DFT results

## protolytic elimination of HCl from BCl3 + HBr to form BBrCl2 in the gas phase
ωB97X-D3(BJ) results
B-Br distance (new bond in the first product): 1.90 Å
B-Br Mayer bond order (new bond in the first product): 1.34
Hirshfeld charge on the B in the first product: 0.14 e
H-Cl distance (new bond in the second product): 1.28 Å
H-Cl Mayer bond order (new bond in the second product): 0.99

## product complex of the gas-phase ligand exchange BHBr2 + BH3 → BH2Br + BH2Br, singlet
ωB97X-D3(BJ) results
B-Br distance (bond that the reaction forms): 1.93 Å
B-Br Mayer bond order (bond that the reaction forms): 1.23